Computed values

[a collision-limit estimate on ωB97M(2)//PBE0-D3(BJ)] gas-phase reaction GeMe3(Me-amd) → GeMe3 + Me-amd, Me-amd: N,N'-dimethylacetamidinato (remark: not checked against measurements): upper bound on log10(k∞/s⁻¹) at 200 °C = -17.4, upper bound on log10(k∞/s⁻¹) at 300 °C = -10.9, upper bound on log10(k∞/s⁻¹) at 400 °C = -6.3
[a collision-limit estimate on CCSD(T)//PBE0-D3(BJ)] the gas-phase reaction GeMe3(vinyl) → GeMe3 + vinyl (remark: not checked against measurements): upper bound on log10(k∞/s⁻¹) at 200 °C = -22.1, upper bound on log10(k∞/s⁻¹) at 300 °C = -14.9, upper bound on log10(k∞/s⁻¹) at 400 °C = -9.9
[a collision-limit estimate on CCSD(T)//PBE0-D3(BJ)] gas-phase reaction GeMe(NH2)3 → Ge(NH2)3 + Me (remark: not checked against measurements): upper bound on log10(k∞/s⁻¹) at 200 °C = -18.3, upper bound on log10(k∞/s⁻¹) at 300 °C = -11.9, upper bound on log10(k∞/s⁻¹) at 400 °C = -7.5
[a collision-limit estimate on ωB97M(2)//PBE0-D3(BJ)] the gas-phase reaction ZnCl(OCH2CF3) → ZnCl + OCH2CF3 (remark: not checked against measurements): upper bound on log10(k∞/s⁻¹) at 200 °C = -22.2, upper bound on log10(k∞/s⁻¹) at 300 °C = -15.1, upper bound on log10(k∞/s⁻¹) at 400 °C = -10.0
[a collision-limit estimate on r2SCAN-D4//PBE0-D3(BJ)] gas-phase reaction PH2(OtBu) → PH2 + OtBu (remark: not checked against measurements): upper bound on log10(k∞/s⁻¹) at 200 °C = -14.2, upper bound on log10(k∞/s⁻¹) at 300 °C = -8.4, upper bound on log10(k∞/s⁻¹) at 400 °C = -4.4
[a collision-limit estimate on CCSD(T)//PBE0-D3(BJ)] the gas-phase reaction Rh(MeCp)(chd) → Rh(chd) + MeCp, chd: 1,3-cyclohexadiene (remark: not checked against measurements; a structure keeps a stray imaginary mode): upper bound on log10(k∞/s⁻¹) at 200 °C = -30.7, upper bound on log10(k∞/s⁻¹) at 300 °C = -21.6, upper bound on log10(k∞/s⁻¹) at 400 °C = -15.3
[a collision-limit estimate on ωB97M(2)//PBE0-D3(BJ)] gas-phase reaction Sr(NEt2)2 → Sr(NEt2) + NEt2 (remark: not checked against measurements): upper bound on log10(k∞/s⁻¹) at 200 °C = -9.7, upper bound on log10(k∞/s⁻¹) at 300 °C = -4.7, upper bound on log10(k∞/s⁻¹) at 400 °C = -1.2
[a collision-limit estimate on ωB97M(2)//PBE0-D3(BJ)] gas-phase reaction Ti(CH2tBu)(NMe2)3 → Ti(NMe2)3 + CH2tBu (remark: not checked against measurements): upper bound on log10(k∞/s⁻¹) at 200 °C = -8.9, upper bound on log10(k∞/s⁻¹) at 300 °C = -3.7, upper bound on log10(k∞/s⁻¹) at 400 °C = -0.1
[a collision-limit estimate on ωB97M-V//PBE0-D3(BJ)] gas-phase reaction SnCl4(OH2) → SnCl4 + H2O (remark: not checked against measurements): upper bound on log10(k∞/s⁻¹) at 200 °C = 13.0
[a collision-limit estimate on ωB97M(2)//PBE0-D3(BJ)] gas-phase reaction BCl2(dmp) → BCl2 + dmp, dmp: 3-dimethylaminopropyl (remark: not checked against measurements): upper bound on log10(k∞/s⁻¹) at 200 °C = -38.0, upper bound on log10(k∞/s⁻¹) at 300 °C = -27.6, upper bound on log10(k∞/s⁻¹) at 400 °C = -20.3
[a collision-limit estimate on ωB97M-V//PBE0-D3(BJ)] gas-phase reaction SiH3(OiPr) → SiH3 + OiPr (remark: not checked against measurements): upper bound on log10(k∞/s⁻¹) at 200 °C = -33.0, upper bound on log10(k∞/s⁻¹) at 300 °C = -24.0, upper bound on log10(k∞/s⁻¹) at 400 °C = -17.7
[a collision-limit estimate on ωB97M(2)//PBE0-D3(BJ)] gas-phase reaction GeEtCl3 → GeEtCl2 + Cl (remark: not checked against measurements): upper bound on log10(k∞/s⁻¹) at 200 °C = -26.5, upper bound on log10(k∞/s⁻¹) at 300 °C = -18.9, upper bound on log10(k∞/s⁻¹) at 400 °C = -13.5
[a collision-limit estimate on ωB97M(2)//PBE0-D3(BJ)] gas-phase reaction IrCl(cod) → Ir(cod) + Cl, cod: 1,5-cyclooctadiene (remark: not checked against measurements): upper bound on log10(k∞/s⁻¹) at 200 °C = -33.9, upper bound on log10(k∞/s⁻¹) at 300 °C = -25.0, upper bound on log10(k∞/s⁻¹) at 400 °C = -18.7
[a collision-limit estimate on PBE0-D3(BJ)] gas-phase reaction Ti(C5Me5)(NMe2)3 → Ti(C5Me5)(NMe2)2 + NMe2 (remark: not checked against measurements): upper bound on log10(k∞/s⁻¹) at 200 °C = -6.3, upper bound on log10(k∞/s⁻¹) at 300 °C = -1.6, upper bound on log10(k∞/s⁻¹) at 400 °C = 1.6
[a collision-limit estimate on r2SCAN-D4//PBE0-D3(BJ)] gas-phase reaction [GeEt2]2 → 2 GeEt2 (remark: not checked against measurements): upper bound on log10(k∞/s⁻¹) at 200 °C = -0.6, upper bound on log10(k∞/s⁻¹) at 300 °C = 3.0, upper bound on log10(k∞/s⁻¹) at 400 °C = 5.5
[a collision-limit estimate on ωB97M-V//PBE0-D3(BJ)] the gas-phase reaction AlBr3(NH3) → AlBr3 + NH3 (remark: not checked against measurements): upper bound on log10(k∞/s⁻¹) at 200 °C = 0.7, upper bound on log10(k∞/s⁻¹) at 300 °C = 3.6, upper bound on log10(k∞/s⁻¹) at 400 °C = 5.6
[a collision-limit estimate on PBE0-D3(BJ)] gas-phase reaction Mo(iBu)F5 → MoF5 + iBu (remark: not checked against measurements): upper bound on log10(k∞/s⁻¹) at 200 °C = 9.6, upper bound on log10(k∞/s⁻¹) at 300 °C = 11.6, upper bound on log10(k∞/s⁻¹) at 400 °C = 13.0
[a collision-limit estimate on r2SCAN-D4//PBE0-D3(BJ)] gas-phase reaction CaF2 → CaF + F (remark: not checked against measurements): upper bound on log10(k∞/s⁻¹) at 200 °C = -48.7, upper bound on log10(k∞/s⁻¹) at 300 °C = -37.4, upper bound on log10(k∞/s⁻¹) at 400 °C = -29.4
[a collision-limit estimate on ωB97M-V//PBE0-D3(BJ)] the gas-phase reaction SeEtCl → SeCl + Et (remark: not checked against measurements): upper bound on log10(k∞/s⁻¹) at 200 °C = -9.4, upper bound on log10(k∞/s⁻¹) at 300 °C = -4.6, upper bound on log10(k∞/s⁻¹) at 400 °C = -1.1
[a collision-limit estimate on PBE0-D3(BJ)] gas-phase reaction ZrF4(SMe2) → ZrF4 + Me2S (remark: not checked against measurements): upper bound on log10(k∞/s⁻¹) at 200 °C = 9.9, upper bound on log10(k∞/s⁻¹) at 300 °C = 11.2, upper bound on log10(k∞/s⁻¹) at 400 °C = 12.1
[a collision-limit estimate on ωB97M-V//PBE0-D3(BJ)] gas-phase reaction SbPh3 → SbPh2 + Ph (remark: not checked against measurements): upper bound on log10(k∞/s⁻¹) at 200 °C = -11.7, upper bound on log10(k∞/s⁻¹) at 300 °C = -6.1, upper bound on log10(k∞/s⁻¹) at 400 °C = -2.2
[a collision-limit estimate on r2SCAN-D4//PBE0-D3(BJ)] gas-phase reaction MgCp2(NH2Me) → MgCp2 + MeNH2 (remark: not checked against measurements): upper bound on log10(k∞/s⁻¹) at 200 °C = 12.0, upper bound on log10(k∞/s⁻¹) at 300 °C = 12.9
[a collision-limit estimate on r2SCAN-D4//PBE0-D3(BJ)] gas-phase reaction Ir(hfac)3 → Ir(hfac)2 + hfac, hfac: hexafluoroacetylacetonato (remark: not checked against measurements): upper bound on log10(k∞/s⁻¹) at 200 °C = -15.3, upper bound on log10(k∞/s⁻¹) at 300 °C = -8.7, upper bound on log10(k∞/s⁻¹) at 400 °C = -4.1
[a collision-limit estimate on ωB97M-V//PBE0-D3(BJ)] the gas-phase reaction BiMe2(OSiMe3) → BiMe2 + OSiMe3 (remark: not checked against measurements): upper bound on log10(k∞/s⁻¹) at 200 °C = -16.2, upper bound on log10(k∞/s⁻¹) at 300 °C = -10.1, upper bound on log10(k∞/s⁻¹) at 400 °C = -5.7
[a collision-limit estimate on PBE0-D3(BJ)] gas-phase reaction GaCl3(AsH3) → GaCl3 + AsH3 (remark: not checked against measurements): upper bound on log10(k∞/s⁻¹) at 200 °C = 10.8, upper bound on log10(k∞/s⁻¹) at 300 °C = 11.9, upper bound on log10(k∞/s⁻¹) at 400 °C = 12.6
[a collision-limit estimate on ωB97M-V//PBE0-D3(BJ)] gas-phase reaction SiCl3(hmds) → SiCl3 + hmds, hmds: bis(trimethylsilyl)amido (remark: not checked against measurements): upper bound on log10(k∞/s⁻¹) at 200 °C = -31.4, upper bound on log10(k∞/s⁻¹) at 300 °C = -22.2, upper bound on log10(k∞/s⁻¹) at 400 °C = -15.8
[a collision-limit estimate on CCSD(T)//PBE0-D3(BJ)] gas-phase reaction Li(guan) → Li + guan, guan: N,N'-diisopropyl-2-dimethylamidoguanidinato (remark: not checked against measurements; the program warned about an electronic state): upper bound on log10(k∞/s⁻¹) at 200 °C = -25.6, upper bound on log10(k∞/s⁻¹) at 300 °C = -18.2, upper bound on log10(k∞/s⁻¹) at 400 °C = -13.0
[a collision-limit estimate on r2SCAN-D4//PBE0-D3(BJ)] the gas-phase reaction NbF4 → NbF3 + F (remark: not checked against measurements; a ground state's spin is unsure): upper bound on log10(k∞/s⁻¹) at 200 °C = -44.9, upper bound on log10(k∞/s⁻¹) at 300 °C = -34.1, upper bound on log10(k∞/s⁻¹) at 400 °C = -26.5
[a collision-limit estimate on ωB97M(2)//PBE0-D3(BJ)] gas-phase reaction MoF4(OH) → MoF4 + OH (remark: not checked against measurements): upper bound on log10(k∞/s⁻¹) at 200 °C = -19.3, upper bound on log10(k∞/s⁻¹) at 300 °C = -12.8, upper bound on log10(k∞/s⁻¹) at 400 °C = -8.3
[a collision-limit estimate on r2SCAN-D4//PBE0-D3(BJ)] the gas-phase reaction InCl(OH)2 → In(OH)2 + Cl (remark: not checked against measurements): upper bound on log10(k∞/s⁻¹) at 200 °C = -23.0, upper bound on log10(k∞/s⁻¹) at 300 °C = -16.0, upper bound on log10(k∞/s⁻¹) at 400 °C = -11.2
[a collision-limit estimate on PBE0-D3(BJ)] the gas-phase reaction W(NMe2)5 → W(NMe2)4 + NMe2 (remark: not checked against measurements): upper bound on log10(k∞/s⁻¹) at 200 °C = -0.2, upper bound on log10(k∞/s⁻¹) at 300 °C = 3.2, upper bound on log10(k∞/s⁻¹) at 400 °C = 5.7
[a collision-limit estimate on ωB97M-V//PBE0-D3(BJ)] the gas-phase reaction AlEt3(PMe3) → AlEt3 + PMe3 (remark: not checked against measurements): upper bound on log10(k∞/s⁻¹) at 200 °C = 8.7, upper bound on log10(k∞/s⁻¹) at 300 °C = 10.4, upper bound on log10(k∞/s⁻¹) at 400 °C = 11.7